PBEsol gives trigonal Ga2Al4NAs5 (P3m1) a formation energy of -0.35 eV per atom.
PBE gives Ni3Fe (Pmmn) (remark: doubtful: it includes the strain energy of another functional's geometry) a formation energy of -0.07 eV per atom.
PET-MAD-S 1.6+D3(BJ) (machine-learned potential) gives InSbSeTe2 (R3m) a formation energy of -0.35 eV per atom.
PBE gives orthorhombic ordered Zr0.25Ti0.75Si0.5Ge0.5 (Pmm2) (remark: doubtful: it includes the strain energy of another functional's geometry) a formation energy of -0.48 eV per atom.
MACE-MPA-0 (machine-learned potential) gives tetragonal Ti2CuAl (P4/mmm) a formation energy of -0.23 eV per atom.
revTPSS predicts that orthorhombic ordered TiIn0.25Al0.75 (Cmmm) (remark: doubtful: it includes the strain energy of another functional's geometry) has a formation energy of -0.36 eV per atom.
SevenNet-l3i5 (machine-learned potential) predicts that D022 Mn3Ga (I4/mmm) has a formation energy of -0.02 eV per atom.
PBE gives tetragonal ordered HgS0.5Se0.5 (P-4m2) (remark: doubtful) a formation energy of -0.16 eV per atom.
LDA predicts that cubic Ni4Ti3Al (Im-3m) (remark: doubtful: it includes the strain energy of another functional's geometry) has a formation energy of -0.44 eV per atom.
PET-OMAD-S (machine-learned potential) predicts that orthorhombic ordered In0.6Al0.4P0.4Sb0.6 (Imm2) has a formation energy of -0.15 eV per atom.
r2SCAN+rVV10 gives rhombohedral BiSb3Se3Te3 (R3m) (remark: doubtful: it includes the strain energy of another functional's geometry) a formation energy of -0.22 eV per atom.
LDA predicts that monoclinic CdMn5Te6 (C2/m) (remark: doubtful: it includes the strain energy of another functional's geometry) has a formation energy of 0.21 eV per atom.
PBEsol predicts that orthorhombic CoNiB2 (Pmn2_1) has a formation energy of -0.39 eV per atom.
PBEsol gives an isolated sheet of ordered W0.5Mo0.5S0.5Se1.5 a formation energy of -0.72 eV per atom.
PET-OMat-S+D3(BJ) (machine-learned potential) predicts that tetragonal K5SrCaP3 (I-4m2) has a formation energy of -0.54 eV per atom.
PBE predicts that orthorhombic ordered Ga0.6Al0.4P0.4As0.6 (Imm2) has a formation energy of -0.43 eV per atom.
PBE predicts that monoclinic LaYRu4P4 (C2/m) has a formation energy of -1.03 eV per atom.
PBE predicts that tetragonal GdB2C2 (P4/mbm) has a formation energy of -0.50 eV per atom.
PBE+D3(BJ) gives trigonal ordered Cd0.5Mg0.5S0.5Se0.5 (P3m1) (remark: doubtful: it includes the strain energy of another functional's geometry) a formation energy of -0.98 eV per atom.
SevenNet-l3i5 (machine-learned potential) predicts that rhombohedral RuNiAl4 (R-3m) has a formation energy of -0.41 eV per atom.
r2SCAN gives InGa2AlO6 (R3) (remark: doubtful: it includes the strain energy of another functional's geometry) a formation energy of -2.27 eV per atom.
WC predicts that tetragonal Au3In4 (I4/mmm) (remark: doubtful: it includes the strain energy of another functional's geometry) has a formation energy of -0.10 eV per atom.
RPBE predicts that cubic AuAgIn (F-43m) has a formation energy of -0.10 eV per atom.
PBE predicts that TaRuCo2 (P4/mmm) has a formation energy of -0.21 eV per atom.
optB88-vdW gives AsBiSe2Te (R3m) (remark: doubtful: it includes the strain energy of another functional's geometry) a formation energy of -0.17 eV per atom.
LDA gives trigonal InAl2Sb3 (P3m1) a formation energy of 0.19 eV per atom.
LDA predicts that CoRu3Si4 (Pm) (remark: doubtful: it includes the strain energy of another functional's geometry) has a formation energy of -0.57 eV per atom.
PBE predicts that rhombohedral ordered GeS0.5Se0.5 (R-3m) has a formation energy of -0.20 eV per atom.
PBE gives cubic TiWCu4 (F-43m) a formation energy of 0.20 eV per atom.
PBEsol gives Ba2TaSnO6 (P4/mmm) a formation energy of -2.65 eV per atom.
PBE predicts that hexagonal HoMn9Cd2 (P6_3/mmc) has a formation energy of 0.19 eV per atom.
PBEsol predicts that tetragonal HgGaAlTe4 (I-4) has a formation energy of -0.30 eV per atom.